We ran HSE06 on magnesium incorporated on the aluminum sublattice (Mg_Al) in Mn2AlB2 MAB phase [Cmmm, orthorhombic] (1 out of 5) (remark: doubtful: it relaxed to a cell whose proportions differ from the given one's by over 8%) and found that its density of states within about 0.4 eV of the Fermi level is 0.203 states/eV per atom, its spin polarisation near the Fermi level is -1.08 %, its net spin moment of the cell is 31.66 μB and its largest spin moment on one atom is 3.402 μB.

We ran r2SCAN+rVV10 on Fe substituting for Sn (site 2 of 2) in HgZnSn2Sb4 [I-4] (1 in 8) and found that its net spin moment of the cell is 4.004 μB and its largest spin moment on one atom is 3.398 μB.

We ran HSE06 on the Mg2Y3Au2AgIn (110) surface [Amm2, orthorhombic] (thickness t = 5.8 Å) and found that its density of states within about 0.2 eV of the Fermi level is 0.649 states/eV per atom.

We ran r2SCAN on gallium incorporated on the aluminum sublattice (Ga_Al) (7-fold site) in SrCu2Al3 [Cmcm, orthorhombic] (1 out of 12) and found that its substitution energy is -0.09 eV.

When a neutral platinum-on-magnesium antisite (Pt_Mg) in MgZr2Pt [P4mm, tetragonal] (32-atom simulation cell, with respect to the elemental phases) is calculated with HSE06 (remark: doubtful: it includes the strain energy of another functional's geometry), the formation energy is -1.48 eV.

When a 2D form of VTe4 [P4/nbm, tetragonal] (1 ML) is calculated with rVV10, the work function is 5.01 eV.

We ran r2SCAN on a neutral copper monovacancy (V_Cu) in SrCu4As2 [P4_2/mnm, tetragonal] (28-atom simulation cell, with respect to the elemental phases) and found that its formation energy is 0.43 eV.

When the (11-20) surface of NbRuGe [P-6m2] (8.5 Å film) is calculated with HSE12, the calculated band gap is 0.00 eV.

When a (110) film of Ru3PtGeSi3 (about 11 Å thick, with Ga for the outermost Si) is calculated with HISS, the work function is 4.84 eV.

We ran HSE06 on the CaMn4Ge6 (100) surface [I-42m, tetragonal] (thickness t = 9.5 Å) and found that its density of states within about 0.2 eV of the Fermi level is 0.316 states/eV per atom, its spin polarisation near the Fermi level is -7.73 % and its largest spin moment on one atom is 4.163 μB.

We ran GAM on iron incorporated on the rhodium sublattice (Fe_Rh) in Hf3Rh2In3 [P-62m, hexagonal] (1 out of 6) and found that its density of states within about 0.4 eV of the Fermi level is 0.564 states/eV per atom.

We ran PBEsol on a neutral gallium-on-selenium antisite (Ga_Se) in TlSe-type InGaSe2 (32 atoms/cell) and found that its density of states within about 0.4 eV of the Fermi level is 0.131 states/eV per atom.

When nickel incorporated on the copper sublattice (Ni_Cu) in AuCu2InSn4 [P-3m1, trigonal] (1 out of 8) is calculated with HSE12, the density of states within about 0.4 eV of the Fermi level is 0.352 states/eV per atom.

When a neutral gallium monovacancy (V_Ga) (site 7 of 7) in Ga7AlAs2Sb6 [Pm, monoclinic] (32-atom simulation cell, with respect to the elemental phases) is calculated with PBEsol, the formation energy is 2.06 eV.

When the Ni2PtF8 (001) surface [C2/m, monoclinic] (thickness t = 8.3 Å) is calculated with MACE-MPA-0 (machine-learned potential) (remark: not the ground state), the surface energy is 0.23 J/m².

We ran MS-PBEl on the Mo2AsS2 (010) surface [P2_1/m, monoclinic] (thickness t = 9.5 Å) and found that its density of states within about 0.2 eV of the Fermi level is 0.368 states/eV per atom.